According to DFT (r2SCAN), GaB3N3As in P3m1, trigonal (remark: without LO-TO splitting) has a maximum zone-center phonon frequency (no LO-TO splitting) of 1095 cm-1.

According to B3LYP, CsAlSe3 in Cc, monoclinic (biaxial ε∥ = +0.8%, (001) plane) (remark: without LO-TO splitting) has a maximum zone-center phonon frequency (no LO-TO splitting) of 391 cm-1.

According to DFT-PBEsol, ScTi3Ag4 in I4mm (on the lattice of Zr3ScAg4) (remark: without LO-TO splitting) has a maximum zone-center phonon frequency (no LO-TO splitting) of 234 cm-1.

At the DFT-PBEsol level, Hf2GaSi3 in R-3m, rhombohedral (remark: without LO-TO splitting) shows a maximum zone-center phonon frequency (no LO-TO splitting) of 411 cm-1.